Simulation summary

Within ωB97M-V/C-PCM//B3LYP-D4, Si-Ge bond oxidation in an aqueous medium with HO2⁻ as the oxidant (SiGe represented by a SiH2(GeH3)-GeH3 cluster) (1 M etchant, +6 explicit H2O, multi-step oxidation) (remark: this method missed its lab check; the change with temperature is unreliable; ωB97M-V's barriers for Ge and SiGe are far above those from measured etch rates) is found to have a log10(k_Eyring/s⁻¹) per bond at 80 °C with 1 mol/L etchant of 4.1. the aqueous cleavage of the Ti-O bond of Ti(OSiH3)2(OH)-OSiH3 (a cluster model of a silicate of Ti) by acid hydrolysis with H3O⁺ (3 extra explicit H2O, [etchant] = 1 M, hydrolysis pathway) was studied in PBE0-D3(BJ)/SMD//B3LYP-D4 (remark: this method missed its lab check; the change with temperature is unreliable; the metal has fewer neighbors than in many solids, so may react far more easily than its film; the metal may hold too few waters; ωB97M-V's barriers on metals are below measured ones; forms with a further bridge, which can be much lower, were left out), where its log10(k_Eyring/s⁻¹) per bond at 80 °C with 1 mol/L etchant equals 2.4 and its log10(k_Eyring/s⁻¹) per bond at 160 °C with 1 mol/L etchant equals 2.2. the aqueous cleavage of the Si-H bond of SiH(SiH3)F-H (a cluster model of silicon) by HF2⁻ (3 further explicit waters, etchant at 1 mol/L, associative path) was studied in ωB97M-V/C-PCM//B3LYP-D4 (remark: this method missed its lab check; the change with temperature is unreliable), where its log10(k_Eyring/s⁻¹) per bond at 80 °C with 1 mol/L etchant equals 3.3. the F⁻-mediated aqueous cleavage, with NH4⁺, of the Si-Si bond of SiF2-Si on a cage edge, in a ten-atom silicon cluster model capped with H mimicking a (100) face (3 additional explicit water molecules, 1 M preassociated etchant, associative pathway) was studied in PBE0-D3(BJ)/SMD//B3LYP-D4 (remark: this method missed its lab check; the change with temperature is unreliable), where its log10 of the reaction rate per bond in 1/s from the Eyring equation at 80 °C with the preassociated etchant complex at 1 M equals 4.0. Within ωB97M-V/C-PCM//B3LYP-D4, the aqueous cleavage of the Sn-O bond of Sn(OH)3-OSn(OH)2CH3 (a cluster model of a tin-oxo resist) by HF2⁻ (pathway with the entering group first bound to the metal, at 1 M etchant with 3 more explicit waters) (remark: this method missed its lab check; the change with temperature is unreliable; the metal has fewer neighbors than in many solids, so may react far more easily than its film; the metal may hold too few waters; ωB97M-V's barriers on metals are below measured ones; forms with a further bridge, which can be much lower, were left out) is found to have a log10(k_Eyring/s⁻¹) per bond at 80 °C with 1 mol/L etchant of 5.5. Within r2SCAN-D4/SMD//B3LYP-D4, the aqueous oxidation of the Si-Sb bond of Si(OH)3-SbH2 (a cluster model of antimony-doped silicon) by H2O2 (1 M etchant, +3 explicit H2O, multi-step oxidation) (remark: this method missed its lab check; the change with temperature is unreliable) is found to have a log10(k_Eyring/s⁻¹) per bond at 80 °C with 1 mol/L etchant of 3.2. Within LC-ωPBE-D3(BJ)/SMD//B3LYP-D4, aqueous-phase Ti–O bond scission via O-attack of NH2OH on the TiO2 model cluster Ti(OH)3-OTi(OH)3 (pathway with the entering group first bound to the metal, at 1 M etchant with 3 more explicit waters) (remark: this method missed its lab check; the change with temperature is unreliable; the metal has fewer neighbors than in many solids, so may react far more easily than its film; the metal may hold too few waters; ωB97M-V's barriers on metals are below measured ones; forms with a further bridge, which can be much lower, were left out) is found to have a log10(k_Eyring/s⁻¹) per bond at 80 °C with 1 mol/L etchant of 7.2. Ge-O bond breaking by acid hydrolysis (H3O⁺, aqueous) in the Ge(OH)-OGeOH cluster model of GeO (extra explicit waters: 3, etchant: 1 M, mechanism: associative) was studied in PBE0-D3(BJ)/SMD//B3LYP-D4 (remark: this method missed its lab check; the change with temperature is unreliable), where its log10(k_Eyring/s⁻¹) per bond at 80 °C with 1 mol/L etchant equals 7.6 and its log10(k_Eyring/s⁻¹) per bond at 160 °C with 1 mol/L etchant equals 6.7. Within ωB97M-V/C-PCM//B3LYP-D4, Si(SiH3)2F-SiH3 + CH3CO3H + HF in water, oxidation at the Si-Si bond (cluster model of silicon) (stepwise oxidation mechanism, with 3 additional explicit waters, etchant as a preformed complex at 1 M) (remark: this method missed its lab check; the change with temperature is unreliable) is found to have a log10 of the reaction rate per bond in 1/s from the Eyring equation at 80 °C with the preassociated etchant complex at 1 M of -3.5. Within LC-ωPBE-D3(BJ)/SMD//B3LYP-D4, hydrolytic cleavage of the indium–arsenic bond of the InAs model compound In(OH)2(H2O)-AsH2 by H2O in an aqueous medium (hydrolysis in pure H₂O, 3 explicit waters in addition to the reactants) (remark: this method missed its lab check; the metal has fewer neighbors than in many solids, so may react far more easily than its film; the metal may hold too few waters; ωB97M-V's barriers on metals are below measured ones) is found to have a log10 k (Eyring, per bond, k in s⁻¹, 25 °C, pure water) of -2.2. the aqueous cleavage of the Si-O bond of Si(NH2)2(OH)-OSiH3 (a cluster model of silicon oxynitride) by HO2⁻ (keeping its O-O bond) (extra explicit waters: 3, etchant: 1 M, mechanism: associative) was studied in LC-ωPBE-D3(BJ)/SMD//B3LYP-D4 (remark: this method missed its lab check; the change with temperature is unreliable; probably overstates the barrier, as another protonated group would leave first), where its log10(k_Eyring/s⁻¹) per bond at 80 °C with 1 mol/L etchant equals 3.5. Si-Ge bond breaking by acid hydrolysis (H3O⁺, aqueous) in the SiH3-GeH3 cluster model of SiGe (adduct-free direct pathway, 1 M etchant, 3 added explicit waters) was studied in DLPNO-CCSD(T)/CBS//B3LYP-D4 plus ωB97M-V/SMD solvation (remark: this method missed its lab check; the change with temperature is unreliable; probably too high, as the hydronium must stay beside the bond; ωB97M-V's barriers for Ge and SiGe are far above those from measured etch rates), where its log10(k_Eyring/s⁻¹) per bond at 80 °C with 1 mol/L etchant equals -14.0 and its log10(k_Eyring/s⁻¹) per bond at 160 °C with 1 mol/L etchant equals -10.7. Within r2SCAN-D4/SMD//B3LYP-D4, the aqueous SiH(GeH3)2-OH + HF2⁻ reaction (Si–O cleavage, SiGe cluster model) (extra explicit waters: 3, etchant: 1 M, mechanism: associative) (remark: this method missed its lab check; the change with temperature is unreliable) is found to have a log10(k_Eyring/s⁻¹) per bond at 80 °C with 1 mol/L etchant of 4.4. Within ωB97M-V/C-PCM//B3LYP-D4, the Si-Si bond oxidation of SiF3-Si(SiH3)(GeH3)2 (SiGe cluster model) by peracetic acid in aqueous solution (1 M etchant, +3 explicit H2O, multi-step oxidation) (remark: this method missed its lab check; the change with temperature is unreliable) is found to have a log10(k_Eyring/s⁻¹) per bond at 80 °C with 1 mol/L etchant of 3.8. Within ωB97M-V/C-PCM//B3LYP-D4, the aqueous cleavage of the Ti-N bond of Ti(NH2)3-NHTi(NH2)3 (a cluster model of a nitrogen-rich nitride of Ti) by acid hydrolysis with H3O⁺ (3 further explicit waters, etchant at 1 mol/L, hydrolysis) (remark: this method missed its lab check; the change with temperature is unreliable; the metal has fewer neighbors than in many solids, so may react far more easily than its film; the metal may hold too few waters; ωB97M-V's barriers on metals are below measured ones; forms with a further bridge, which can be much lower, were left out) is found to have a log10(k_Eyring/s⁻¹) per bond at 80 °C with 1 mol/L etchant of 5.5 and a log10(k_Eyring/s⁻¹) per bond at 160 °C with 1 mol/L etchant of 6.8. Within ωB97M-V/C-PCM//B3LYP-D4, Si-Ge bond oxidation in an aqueous medium with ClO⁻ as the oxidant (SiGe represented by a SiH(GeH3)2-GeH3 cluster) (1 M etchant, +3 explicit H2O, multi-step oxidation) (remark: this method missed its lab check; the change with temperature is unreliable; only the oxidant's O transfer was searched, and its Cl transfer may be much faster; ωB97M-V's barriers for Ge and SiGe are far above those from measured etch rates) is found to have a log10(k_Eyring/s⁻¹) per bond at 80 °C with 1 mol/L etchant of 2.6.